Computed values

Crystal; System; Method; Remark; log10 of an upper bound on the high-pressure rate constant in s⁻¹ at 400 °C
gas-phase reaction Ni(C2Me2)(CO)3 → Ni(CO)3 + butyne; C2Me2: 2-butyne, butyne: 2-butyne; a collision-limit estimate on PBE0-D3(BJ); "not checked against measurements; at the collision or kT/h limit"; 13.1